First-principles data

Task: estimate the r2SCAN ΔSCF on r2SCAN+rVV10 geometries result for a surface Ge atom (bonded to 3 Ge, and to C of the adsorbate; level with the adsorbate-free surface's top heavy atom) beside the adsorbed product of the step Ge-H* + ZnEt2 → Ge-Et* + ZnHEt on Ge(100)-(2×1), with one H on each dimer atom (coverage 0.78 per nm²) (remark: a 3p hole stands in for the 3d one; the product may have lower forms).
Answer: Ge 3d5/2 BE (vs. E_vac of the adsorbate-free surface, one-point calibration to experiment) 33.73 eV, XPS chemical shift of Ge 3d5/2 from the substrate component 0.07 eV, initial-state term of ΔE_B(Ge 3d5/2) relative to the substrate line -0.11 eV and ΔBE_final(Ge 3d5/2) vs. substrate peak 0.18 eV